First-principles data

An O atom (bonded to 2 In and 1 Zn; 2.84 Å from the defect) at an O vacancy (charge +2; the missing O was bonded to 1 In, 2 Ga and 1 Zn; nearest metals Ga at 2.1 Å, In at 2.2 Å, Ga at 2.3 Å, Zn at 2.4 Å and Ga at 3.6 Å) in amorphous InGaZnO4 (cooled at 270 K/ps) was studied in HSE06 on r²SCAN geometries (remark: such values missed their lab check; a learned potential made the glass), where its oxygen-17 quadrupolar coupling C_Q equals 5.64 MHz.